PBEsol run on Fe5NiB6 (space group Amm2), P dopant on a B site (site 1 of 4), substituted fraction x = 1/18 finished: lattice constant a = 9.293 Å, lattice constant b = 2.779 Å, lattice constant c = 7.281 Å, mean distance from the doped site to its 9 nearest neighbours = 2.146 Å, change in volume per atom = 1.766 %
r2SCAN run on Ca2Ir3NiGe4 (space group C222), Sn dopant on a Ge site (site 1 of 3), substituted fraction x = 1/12 finished: lattice constant a = 5.880 Å, lattice constant b = 5.888 Å, lattice constant c = 10.34 Å, mean distance from the doped site to its 4 nearest neighbours = 2.605 Å, change in volume per atom = 1.448 %
r2SCAN+rVV10 run on rhombohedral Bi2Te3, Ta dopant on a Bi site, substituted fraction x = 1/14 finished: lattice constant a = 4.378 Å, lattice constant c = 31.32 Å, mean distance from the doped site to its 6 nearest neighbours = 2.856 Å, change in volume per atom = -1.642 %
r2SCAN run on Mg2Au4AgZn (space group P4/mmm) (remark: doubtful: the k-mesh, or the interpolation on it, may be too coarse) finished: lattice constant a = 4.331 Å, lattice constant c = 7.211 Å
PBEsol run on Co2Ni2Cu (space group P-3m1) finished: lattice constant a = 2.464 Å, lattice constant c = 10.03 Å, density = 9.410 g/cm³, mean distance to the nearest neighbour = 2.432 Å, shortest distance between two atoms = 2.405 Å
r2SCAN run on Ga5Al2As2Sb5 (space group P1) finished: lattice constant a = 4.259 Å, lattice constant b = 5.990 Å, lattice constant c = 15.36 Å
r2SCAN run on scheelite-type SrMoO4 (space group I41/a), Cd substituting for Mo, 1 in 4 finished: lattice constant a = 5.507 Å, lattice constant c = 12.20 Å, mean distance from the doped site to its 4 nearest neighbours = 2.155 Å, change in volume per atom = 5.132 %
r2SCAN+D3(BJ) run on Ti2PS2 (space group R-3m) finished: lattice constant a = 3.435 Å, lattice constant c = 25.71 Å, density = 3.618 g/cm³, mean distance to the nearest neighbour = 2.428 Å, mean spacing of the layers = 8.570 Å